1. K$_{2}$AcBiTe$_{4}$ (P2/m): r²SCAN+rVV10 shifted to the HSE06 gap refractive index in the long-wavelength limit 2.78, high-frequency dielectric constant ε$_{∞}$ 7.73, real refractive index (589 nm) 3.31, static electronic birefringence 0.273, Δn at 589 nm 0.617, threshold energy for direct absorption of 1 per micrometer 2.32 eV
2. C$_{16}$H$_{15}$N$_{3}$O$_{2}$S (P-1): r²SCAN+rVV10 shifted to the HSE06 gap refractive index in the long-wavelength limit 1.93, high-frequency dielectric constant ε$_{∞}$ 3.73, real refractive index (589 nm) 2.10, static electronic birefringence 0.714, Δn at 589 nm 1.032, threshold energy for direct absorption of 1 per micrometer 2.87 eV
3. C$_{24}$H$_{16}$Cl$_{4}$Hg$_{2}$N$_{6}$ (P-1): r²SCAN+rVV10 shifted to the HSE06 gap refractive index in the long-wavelength limit 1.93, high-frequency dielectric constant ε$_{∞}$ 3.71, real refractive index (589 nm) 2.02, static electronic birefringence 0.263, Δn at 589 nm 0.354, V$_{d}$ 11
4. Rb$_{2}$SnI$_{3}$Br (Immm): r²SCAN+rVV10 shifted to the HSE06 gap refractive index in the long-wavelength limit 2.30, high-frequency dielectric constant ε$_{∞}$ 5.31, real refractive index (589 nm) 2.28, static electronic birefringence 0.545, Δn at 589 nm 0.286, threshold energy for direct absorption of 1 per micrometer 1.21 eV
5. In2GaI3 (Immm): r²SCAN+rVV10 shifted to the HSE06 gap refractive index in the long-wavelength limit 2.77, high-frequency dielectric constant ε$_{∞}$ 7.68, real refractive index (589 nm) 3.25, static electronic birefringence 0.032, Δn at 589 nm 0.056, threshold energy for direct absorption of 1 per micrometer 1.67 eV
6. KLiCdO$_{2}$ (C2/m): r²SCAN shifted to the HSE06 gap refractive index in the long-wavelength limit 1.84, high-frequency dielectric constant ε$_{∞}$ 3.39, real refractive index (589 nm) 1.93, static electronic birefringence 0.114, Δn at 589 nm 0.154, threshold energy for direct absorption of 1 per micrometer 2.68 eV
7. CuCd(SeO$_{3}$)$_{2}$ (P2$_{1}$/c): r²SCAN shifted to the HSE06 gap refractive index in the long-wavelength limit 1.86, high-frequency dielectric constant ε$_{∞}$ 3.45, real refractive index (589 nm) 1.89, static electronic birefringence 0.088, Δn at 589 nm 0.094, V$_{d}$ 35
8. C$_{2}$H$_{6}$O$_{6}$P$_{2}$Pu (P2$_{1}$/c): r²SCAN+rVV10 shifted to the HSE06 gap refractive index in the long-wavelength limit 1.67, high-frequency dielectric constant ε$_{∞}$ 2.78, real refractive index (589 nm) 1.69, static electronic birefringence 0.040, Δn at 589 nm 0.048, V$_{d}$ 33
9. Sr$_{3}$Cu$_{2}$Fe$_{2}$O$_{5}$Se$_{2}$ (I4/mmm): r²SCAN shifted to the HSE06 gap refractive index in the long-wavelength limit 2.40, high-frequency dielectric constant ε$_{∞}$ 5.78, real refractive index (589 nm) 2.60, static electronic birefringence 0.016, Δn at 589 nm 0.045, threshold energy for direct absorption of 1 per micrometer 2.18 eV
10. PmPdSbO$_{6}$ (P-31c): r²SCAN shifted to the HSE06 gap refractive index in the long-wavelength limit 2.17, high-frequency dielectric constant ε$_{∞}$ 4.71, real refractive index (589 nm) 2.26, static electronic birefringence 0.129, Δn at 589 nm 0.152, V$_{d}$ 17
11. C$_{36}$H$_{26}$N$_{8}$ (P-1): r²SCAN+rVV10 shifted to the HSE06 gap refractive index in the long-wavelength limit 1.95, high-frequency dielectric constant ε$_{∞}$ 3.78, real refractive index (589 nm) 2.11, static electronic birefringence 0.516, Δn at 589 nm 0.780, threshold energy for direct absorption of 1 per micrometer 2.78 eV
12. CdSbI (P2$_{1}$/m): r²SCAN+rVV10 shifted to the HSE06 gap refractive index in the long-wavelength limit 2.69, high-frequency dielectric constant ε$_{∞}$ 7.25, real refractive index (589 nm) 3.07, static electronic birefringence 0.116, Δn at 589 nm 0.166, threshold energy for direct absorption of 1 per micrometer 1.40 eV
13. Tl$_{2}$Np$_{2}$ZrSe$_{6}$ (C2/m): r²SCAN+rVV10 shifted to the HSE06 gap refractive index in the long-wavelength limit 2.94, high-frequency dielectric constant ε$_{∞}$ 8.66, real refractive index (589 nm) 2.51, static electronic birefringence 0.439, Δn at 589 nm 0.603, threshold energy for direct absorption of 1 per micrometer 1.64 eV
14. Tl$_{2}$TiCl$_{2}$F$_{4}$ (C2/m): r²SCAN shifted to the HSE06 gap refractive index in the long-wavelength limit 1.90, high-frequency dielectric constant ε$_{∞}$ 3.62, real refractive index (589 nm) 1.96, static electronic birefringence 0.091, Δn at 589 nm 0.118, V$_{d}$ 22
15. CuZn$_{2}$AsO$_{6}$ (C2/c): r²SCAN shifted to the HSE06 gap refractive index in the long-wavelength limit 2.25, high-frequency dielectric constant ε$_{∞}$ 5.05, real refractive index (589 nm) 2.49, static electronic birefringence 0.467, Δn at 589 nm 0.614, threshold energy for direct absorption of 1 per micrometer 2.45 eV
16. Sc$_{3}$O$_{3}$(PO$_{4}$) (R3m): r²SCAN shifted to the HSE06 gap refractive index in the long-wavelength limit 1.77, high-frequency dielectric constant ε$_{∞}$ 3.15, real refractive index (589 nm) 1.80, static electronic birefringence 0.001, Δn at 589 nm 0.001, V$_{d}$ 49
17. C$_{8}$H$_{13}$ClN$_{4}$O$_{3}$ (C2): r²SCAN+rVV10 shifted to the HSE06 gap refractive index in the long-wavelength limit 1.66, high-frequency dielectric constant ε$_{∞}$ 2.76, real refractive index (589 nm) 1.68, static electronic birefringence 0.200, Δn at 589 nm 0.213, V$_{d}$ 47
18. CaMnOSe (Pca2$_{1}$): r²SCAN shifted to the HSE06 gap refractive index in the long-wavelength limit 2.16, high-frequency dielectric constant ε$_{∞}$ 4.67, real refractive index (589 nm) 2.25, static electronic birefringence 0.053, Δn at 589 nm 0.066, V$_{d}$ 16
19. C$_{4}$H$_{3}$BrN$_{2}$ (P2$_{1}$/c): r²SCAN+rVV10 shifted to the HSE06 gap refractive index in the long-wavelength limit 1.83, high-frequency dielectric constant ε$_{∞}$ 3.34, real refractive index (589 nm) 1.87, static electronic birefringence 0.429, Δn at 589 nm 0.471, V$_{d}$ 25
20. TlVO3 (Pbcm): r²SCAN shifted to the HSE06 gap refractive index in the long-wavelength limit 2.14, high-frequency dielectric constant ε$_{∞}$ 4.56, real refractive index (589 nm) 2.21, static electronic birefringence 0.177, Δn at 589 nm 0.194, V$_{d}$ 20
21. KAgZnSe$_{2}$ (Cmme): r²SCAN+rVV10 shifted to the HSE06 gap refractive index in the long-wavelength limit 2.33, high-frequency dielectric constant ε$_{∞}$ 5.45, real refractive index (589 nm) 2.49, static electronic birefringence 0.082, Δn at 589 nm 0.100, threshold energy for direct absorption of 1 per micrometer 3.00 eV
22. Li$_{3}$Sc$_{2}$PuSe$_{6}$ (C2/m): r²SCAN shifted to the HSE06 gap refractive index in the long-wavelength limit 2.53, high-frequency dielectric constant ε$_{∞}$ 6.39, real refractive index (589 nm) 2.76, static electronic birefringence 0.205, Δn at 589 nm 0.331, threshold energy for direct absorption of 1 per micrometer 2.28 eV
23. C$_{6}$H$_{3}$N$_{2}$SBr (P-1): r²SCAN+rVV10 shifted to the HSE06 gap refractive index in the long-wavelength limit 2.00, high-frequency dielectric constant ε$_{∞}$ 4.00, real refractive index (589 nm) 2.11, static electronic birefringence 0.619, Δn at 589 nm 0.745, V$_{d}$ 11
24. Fe2GeS4 (Pnma): r²SCAN shifted to the HSE06 gap refractive index in the long-wavelength limit 2.72, high-frequency dielectric constant ε$_{∞}$ 7.42, real refractive index (589 nm) 3.07, static electronic birefringence 0.146, Δn at 589 nm 0.203, threshold energy for direct absorption of 1 per micrometer 2.22 eV